Simulation summary

Formula & Symmetry & System & observed & Functional & Remark & Result \\
\hline
Y5Si3C & P6_3/mcm & (0001) surface plane, a different cut & - & r2SCAN & - & surface formation energy 1.24 J/m^2 \\
Cd-Pb-Bi compound Cd2Pb3Bi & I4_1/amd & - & - & r2SCAN & - & formation enthalpy 0.07 eV per atom \\
W-Al compound W3Al & Pm-3n & (321) surface plane & - & r2SCAN & - & surface formation energy 3.33 J/m^2 \\
Sr3Te2S & P-3m1 & - & - & r2SCAN+rVV10 & - & crystal density 4.54 g cm⁻³; energy relative to the most stable decomposition products 37 meV per atom; crystal binding energy relative to isolated atoms 4.47 eV per atom \\
lead titanium oxide Pb2TiO4 & P4_2/mbc & - & - & r2SCAN & - & volume per atom 16.2 Å^3/atom \\
Sr2CO4 & Pnma & - & - & HSE06 & - & calculated bandgap 7.16 eV \\
Y-Ni-Au-Pb compound Y4NiAu3Pb4 & P-43m & - & - & r2SCAN & - & crystal density 10.04 g cm⁻³; energy relative to the most stable decomposition products -10 meV per atom; crystal binding energy relative to isolated atoms 4.31 eV per atom; N(EF) 0.28 per eV per atom \\
Ta3Mo2Bi2 & P4/mmm & - & - & r2SCAN & - & net spin moment 0.00 μB/atom \\
cobalt niobium telluride Co6NbTe3 & P6_3/m & - & - & r2SCAN & - & maximum on-site magnetic moment 1.84 μB; μ_0M_s 0.20 T; abs(P(EF)) 10 %; energy by which FM order is favored over the best competing order -17 meV per magnetic atom \\
β-lithium nitride & P6_3/mmc & - & Li3N (phase not stated): density 1.27 g/cm³ (hexagonal) & r2SCAN & - & crystal density 1.72 g cm⁻³; energy relative to the most stable decomposition products 8 meV per atom; crystal binding energy relative to isolated atoms 2.82 eV per atom \\
Zn13Sb2O16F4 & I-4 & - & - & HSE06 & - & calculated bandgap 2.76 eV \\
PrNiRhAs2 & P4/nmm & - & - & r2SCAN & 4f levels left out & calculated bandgap 0.00 eV \\
RbBS2 & R-3c & - & - & r2SCAN & - & net spin moment 0.00 μB/atom \\
Ca-Sn compound Ca5Sn2 & Cccm & neutral Ca vacancy, Ca-rich regime & - & r2SCAN & - & E_f 0.84 eV \\
ScHf2Ge4VSe12 & P312 & (0001) surface plane & - & r2SCAN+rVV10 & - & surface formation energy 0.16 J/m^2 \\
actinium magnesium hafnium telluride Ac2MgHfTe6 & P2_1/c & - & - & r2SCAN+rVV10 & - & formation enthalpy -1.44 eV per atom \\
GaTi2GeTe2 & P-4m2 & - & - & r2SCAN & - & B0 86 GPa \\
Ti2GaGeC & P2_1/m & - & - & r2SCAN & - & formation enthalpy -0.68 eV per atom \\
diamminecadmium chloride & C2/m & - & - & r2SCAN+rVV10 & - & calculated bandgap 4.15 eV \\
Ba5In3HfTa3O18 & P-1 & - & - & r2SCAN & with spin-orbit coupling & energy relative to the most stable decomposition products 31 meV per atom \\
GaSbTe2 & Pnma & - & - & r2SCAN+rVV10 & - & B0 20 GPa \\
scandium hafnium nitride Sc2Hf3N6 & C2/m & NM calculation & - & r2SCAN+rVV10 & - & volume per atom 11.3 Å^3/atom \\
WP2O7 & I-42d & - & - & r2SCAN & - & B0 103 GPa \\
MgNiZrTi3O10 & P2/m & (011) surface plane, slab: large & - & the study of adsorption in HSE06+D4 (starting from r2SCAN's structures) & - & E_ads of OH (HSE06+D4) 1.32 eV \\